Compound, Symmetry, Theory, "Resistivity × MFP, worst axis [×10⁻¹⁶ Ω m²]", Spin polarization of the current [%]
CoAlGe, "Pnma, No. 62", DFT (r2SCAN), 18.0, 14